Calculated properties

crystal	space group	method	magnetic moment [μB per atom]
Ti₂CuSb₃	No. 115	PBE	0.00
VFeB₂	No. 51	r2SCAN	0.57
CsNaSe	No. 129	r2SCAN	0.00
Mn₂BeAs₂	No. 137	r2SCAN	0.00